{"compound": "α′-Ga₂S₃", "space_group": "Cc", "system": "Ga-site Ta (TaGa) (site 2 of 2), 1-in-12 replacement", "method": "r²SCAN+D3(BJ)-ATM", "net spin moment of the cell [μB]": 2, "largest spin moment on one atom [μB]": 0.908}